Calculated properties

Ba3SrZn4O8 [Pm] by rigid-ion Morse (force field) → volume 15.1 Å³/atom
Co4Al3Ge [P4/mmm], -3% biaxial strain parallel to (001) by optB86b-vdW → calculated band gap 0.00 eV